Q: What does DFT (r2SCAN) give for tetragonal Ge2SiO6 (space group P4_2/mnm, no. 136)?
A: The calculated density is 5.66 g/cm³ and the cohesive energy of the solid is 5.43 eV atom⁻¹.

Q: What does DFT (r2SCAN) give for monoclinic PbMg4Zn14Sn3Te2O32 (space group C2, no. 5)?
A: The formation enthalpy is -1.77 eV atom⁻¹.

Task: estimate the DFT (r2SCAN) result for cubic Al2Si2O7 (space group Fd-3m, no. 227).
Answer: net spin moment 0.00 Bohr magnetons per atom

Q: What does DFT (r2SCAN) give for rhombohedral ScInO2 (space group R-3m, no. 166)?
A: The shear modulus is 70 GPa and the Young modulus is 178 GPa.

Q: What does r2SCANh give for orthorhombic Sr2CdAs2 (space group Cmc2_1, no. 36)?
A: The net spin moment is 0.00 Bohr magnetons per atom.

Q: What does r2SCAN+rVV10 give for the (110) facet of orthorhombic Ba2InSb2F (space group P2_12_12_1, no. 19)?
A: The specific surface energy is 0.67 J/m².

Q: What does DFT (r2SCAN) give for hexagonal Sc2NI (space group P6_3/mmc, no. 194)?
A: The net spin moment is 0.00 Bohr magnetons per atom.

Task: estimate the hybrid DFT (HSE06) result for orthorhombic cesium magnesium phosphate (space group Pnma, no. 62).
Answer: formation enthalpy -2.62 eV atom⁻¹

Task: estimate the DFT (r2SCAN) result for tetragonal Ta2WAu (space group P4/mmm, no. 123).
Answer: calculated density 17.88 g/cm³, energy above the lowest-energy combination of other phases 106 meV/atom, cohesive energy of the solid 6.87 eV atom⁻¹ and D(E_F) 0.68 per eV per atom

Q: What does DFT (r2SCAN) give for tetragonal Au3Ti10N9 (space group P4mm, no. 99)?
A: The formation enthalpy is -1.59 eV atom⁻¹.

Q: What does DFT (r2SCAN) give for trigonal Bi2CdO6 (space group P321, no. 150)?
A: The calculated density is 8.31 g/cm³, the energy above the lowest-energy combination of other phases is 37 meV/atom and the cohesive energy of the solid is 3.51 eV atom⁻¹.

Task: estimate the DFT (PBEsol) result for trigonal Ti9Hg2C6F4 (space group P-31m, no. 162).
Answer: calculated density 5.48 g/cm³, energy above the lowest-energy combination of other phases 64 meV/atom and D(E_F) 0.27 per eV per atom

Q: What does r2SCAN+rVV10 give for trigonal Mg3Se2S (space group P-3m1, no. 164)?
A: The calculated density is 3.76 g/cm³, the energy above the lowest-energy combination of other phases is 11 meV/atom and the cohesive energy of the solid is 3.86 eV atom⁻¹.

Q: What does DFT (r2SCAN) give for the (314) facet of tetragonal NbV3Re4 (space group I4/mmm, no. 139)?
A: The E_vac − E_F is 4.12 eV.

Task: estimate the hybrid DFT (HSE06) result for monoclinic Sr11CaGdBi11Cu12S36 (space group Pm, no. 6).
Answer: computed energy gap 2.16 eV

Task: estimate the DFT (r2SCAN) result for hexagonal MgAl3 (space group P6_3/mmc, no. 194).
Answer: incompressibility 72 GPa

Task: estimate the DFT (r2SCAN) result for orthorhombic Na3ScV2O8 (space group Pnnm, no. 58).
Answer: computed energy gap 3.73 eV

Task: estimate the r2SCAN+rVV10 result for monoclinic CaPbMgWO6 (space group P2_1, no. 4).
Answer: calculated density 7.60 g/cm³, energy above the lowest-energy combination of other phases 13 meV/atom and cohesive energy of the solid 5.86 eV atom⁻¹

Task: estimate the DFT (r2SCAN) result for alpha-boron (space group R-3m, no. 166).
Answer: calculated density 2.48 g/cm³, energy above the lowest-energy combination of other phases 0 meV/atom and cohesive energy of the solid 6.19 eV atom⁻¹
In experiments on B (phase not stated), the cohesive energy is 5.86 eV per atom (sublimation enthalpy). In experiments on B (β-rhombohedral, R-3m), the density is 2.34 g/cm³ (grown with N2, under 0.2 wt% N).

Task: estimate the DFT (r2SCAN) result for cubic Sc6Nb2C7 (space group P4_332, no. 212).
Answer: incompressibility 157 GPa

Task: estimate the r2SCAN+rVV10 result for Li8Ge2TeSe7 (space group Pmn21).
Answer: V/N 23.1 A^3/atom

Q: What does r2SCAN+rVV10 give for iridarsenite (iridium diarsenide)?
A: The calculated density is 10.82 g/cm³ and the cohesive energy of the solid is 5.12 eV atom⁻¹.
As measured, it has a density of 10.92 g/cm³ (iridarsenite).

Q: What does DFT (r2SCAN) give for CsHf12B16Bi7 (space group P3m1)?
A: The formation enthalpy is -0.76 eV atom⁻¹.

Q: What does r2SCAN+rVV10 give for orthorhombic Cs2Pd3Te4 (space group Fmmm, no. 69)?
A: The incompressibility is 21 GPa.

Q: What does r2SCAN+rVV10 give for ThSb3N (space group P21/m)?
A: The calculated density is 7.83 g/cm³, the energy above the lowest-energy combination of other phases is 30 meV/atom, the cohesive energy of the solid is 4.77 eV atom⁻¹ and the D(E_F) is 0.14 per eV per atom.

Q: What does DFT (r2SCAN) give for a neutral O vacancy defect (Vac_O) in rhombohedral YAgO2 (space group R-3m, no. 166)?
A: The change in total supercell magnetisation on introducing a vacancy is 0.00 μ_B.

Task: estimate the DFT (r2SCAN) result for PaMnGe (space group Pnma) (remark: the magnetic order is undecided).
Answer: net spin moment 0.67 Bohr magnetons per atom

Q: What does DFT (r2SCAN) give for the (140) facet of orthorhombic Ta2NbCo3Si3 (space group Amm2, no. 38)?
A: The specific surface energy is 2.52 J/m².

Task: estimate the r2SCAN+U result for Rb2CoTe3O12 (space group P4332).
Answer: calculated density 5.37 g/cm³ and energy above the lowest-energy combination of other phases -26 meV/atom

Task: estimate the r2SCAN+rVV10 result for orthorhombic Zn3Se2S (space group Cmc2_1, no. 36).
Answer: net spin moment 0.00 Bohr magnetons per atom

Q: What does DFT (r2SCAN) give for monoclinic Zr6In2C3Bi4 (space group C2/m, no. 12)?
A: The shear modulus is 33 GPa and the Young modulus is 86 GPa.

Q: What does DFT (r2SCAN) give for Ti9Cd2Tl2Al2C5 (space group R3m)?
A: The computed energy gap is 0.00 eV.